Calculated properties

hexagonal lanthana, Ru$_\text{i}$ diffusion, path: the lowest for long-range travel within one plane, charge +1 by r2SCAN (remark: the supercell may bias an open shell's anisotropy; not checked against measurements) -> migration barrier at a hydrostatic volumetric strain of -1.5% 2.252 eV, migration barrier at a hydrostatic volumetric strain of +1.5% 1.925 eV, E$_{m}$ at -2% biaxial (001) in-plane strain 2.105 eV, E$_{m}$ at +2% biaxial (001) in-plane strain 1.924 eV, E$_{m}$ under [100] uniaxial stress at -1% strain (most favourable orientation) 2.122 eV, E$_{m}$ under [100] uniaxial stress at +1% strain (most favourable orientation) 2.043 eV
dissociation of gaseous Mo(NH$_{2}$) into Mo and NH$_{2}$ by r²SCAN-D4//ωB97X-D3(BJ) (remark: not checked against measurements; a structure keeps a stray imaginary mode) -> energy required to break the bond at T = 0 K 2.60 eV
gas-phase electron-impact dissociative ionization e + ZrF$_{4}$(CO) → ZrF$_{3}$(CO)⁺ + F + 2e by r²SCAN-D4//ωB97X-D3(BJ) (remark: not checked against measurements) -> thermochemical threshold at 0 K 13.59 eV
mono-H-terminated Si(111), one H per top-layer Si, etch step F2(g) → F (on a further H) + F (on a further Si), with the surface's Si-H parted, which frees HF (the first reaction of F2 near the Si-Si back bond of (*Si)SiF3), lateral cell area of 1.15 nm² by HSE06-D3(BJ)//r²SCAN+rVV10 (remark: not checked against measurements) -> E(product) − E(separated reactants) -6.88 eV
TiO$_{2}$:N (rutile, 2 N_O and 1 V_O in 16 formula units), single-domain Cm phase, lowest-energy configuration sampled, clamped at its stress-free lattice, 0 K, parent rutile axes ordered a ≤ b by PBEsol (remark: the same calculation in r2SCAN+rVV10 missed its lab check; the cell is polar, so this may be a frozen ferroelectric's response; undoped rutile TiO2 comes out much too soft) -> mean static dielectric constant ε$_{0}$ 226, static ε$_{r}$ (E ∥ a) 130, static permittivity ε$_{b}$ 130, ε$_{c}$(0) 417
[Zn(C$_{2}$H$_{3}$N)(H$_{2}$O)$_{5}$]2+ cation in aqueous media, octahedral, singlet, ligand bound by 1 N; ligand, in any protonation state: acetonitrile by ωB97M-V/SMD//B3LYP-D4 with no outer waters -> Zn partial atomic charge (IAO) 1.57 e, intrinsic atomic orbital charge on the acetonitrile ligand 0.09 e, mean IAO partial charge on the H₂O ligands 0.07 e, highest IAO charge on any H atom 0.436 e
wurtzite ZnO co-doped with Na (8.33% of cation sites) and Y (8.33% of cation sites), zero pressure, one Zn$_{40}$Na$_{4}$Y$_{4}$O$_{48}$ SQS by HSE06 (remark: not checked against measurements) -> a-axis lattice constant 3.333 Å, cell parameter c 5.235 Å
gas-phase reaction HN(CH3)2 + cyclo[CH2SiH2CH2SiH2] → CH3N(CH3)SiH2CH2SiH2CH3, second reactant: a molecular model of a carbosilane ring of two Si; surface modeled: a low-k organosilicate by r²SCAN-D4//ωB97X-D3(BJ) (remark: not checked against measurements) -> ΔH‡(298 K) relative to separated reactants on the singlet surface 90.8 kJ mol⁻¹